amorphous InGaZnO4 (cooled at 3 K/ps), O atom (bonded to 2 In, 1 Ga and 1 Zn at 1.89 to 2.43 Å), defect-free, quenched sample 2 | HSE06 on r2SCAN geometries (remark: such values missed their lab check; a learned potential made the glass) | C_Q(¹⁷O) 2.84 MHz